DFT results

When Ge_Si-V_Si in 4H-silicon carbide [P6_3mc, No. 186] (hh configuration (hexagonal Si site + hexagonal Si site), total magnetic moment 2 μB for q = 0 and 3 μB for q = -1, metastable configuration for q = 0) is calculated with HISS (remark: the same atoms are lower as another defect; may be a broken-symmetry spin state; the pair isn't bound at some charges; such values missed their lab check), the reorganisation energy λ for q = 0, starting at the q = -1 equilibrium geometry is 0.26 eV, the dimensionless Huang–Rhys coupling constant S for the defect relaxing in charge state 0 from its charge -1 geometry is 3.8, the effective phonon energy at charge 0, 0/-1 configuration coordinate is 55 meV, the reorganisation energy λ for q = -1, starting at the q = 0 equilibrium geometry is 0.26 eV, the dimensionless Huang–Rhys coupling constant S for the defect relaxing in charge state -1 from its charge 0 geometry is 3.8 and the effective phonon energy at charge -1, 0/-1 configuration coordinate is 54 meV.